Calculated properties

We ran RPBE ΔSCF on r²SCAN+rVV10 geometries on a Hf atom (bonded to 4 Cl, and to 3 Rh of the surface) of intact adsorbed HfCl4 on adsorbate-free Rh (111) facet (areal coverage of 1.01 per square nanometer) (remark: its lab check passed, but had no case like this; its calibration, in a metal, may not carry over; less sure for a transition metal in a compound) and found that its BE(Hf 4f7/2) relative to the Fermi edge with single-line experimental calibration is 15.48 eV.